Simulation summary

* tungsten molybdenum chromium carbide WMo₃CrC₅ (Amm2, #38): PET-OMat-S (machine-learned potential) lowest optical phonon at the zone centre (negative if imaginary) 113.3 cm⁻¹
* Fe-Ni compound Fe₄Ni₅ (I4/m, #87), pressure: 5 GPa: PBEsol lattice constant a 8.580 Å, lattice constant c 2.591 Å, density 8.997 g/cm³, mean distance to the nearest neighbour 2.405 Å, shortest distance from Ni to its first shell of neighbours 2.400 Å, longest distance from Ni to its first shell of neighbours 2.856 Å
* strontium platinum nickel oxide Sr₂PtNiO₆ (R-3, #148), (11-20) plane strained biaxially by -1.5%: HSE06 theoretical smallest direct gap 0.895 eV
* Bi₂AlS₄I (C2/m, #12), (001) plane strained biaxially by +1%: HSE06 theoretical band gap 2.22 eV
* Sc4CSeS2 (P-1), +2.4% biaxial strain in the (001) plane: HSE06 density of states within about 0.4 eV of the Fermi level 0.263 states/eV per atom, energy relative to the unstrained cell 13.10 meV/atom, mean in-plane stress, positive in tension 4.943 GPa
* aluminum tantalum carbide Al₂TaC₂ (Immm, #71), pressure: 3 GPa: HSE06 density of states within about 0.2 eV of the Fermi level 0.242 states/eV per atom
* Ni₂PSb₂Cl (P2₁, #4): PBEsol density of states within about 0.4 eV of the Fermi level 0.385 states/eV per atom
* magnesium aluminum boride MgAl₂B₆ (P6/mmm, #191): PBEsol (remark: without LO-TO splitting) top optical phonon 966 cm⁻¹
* tin zirconium oxide Sn₂ZrO₄ (P4₂/mbc, #135): B3LYP lowest optical phonon at the zone centre (negative if imaginary) 57.81 cm⁻¹
* ScTiNO₂ (Imma, #74): HSE06 lattice constant a 5.311 Å, lattice constant b 7.613 Å, lattice constant c 5.232 Å, density 4.358 g/cm³, mean distance to the nearest neighbour 1.989 Å
* molybdenum boride MoB₃ (R-3m, #166): HSEsol density of states within about 0.2 eV of the Fermi level 0.091 states/eV per atom
* Pb₅SnS₅Se (P3m1, #156): PBEsol volume 25.8 Å³ per atom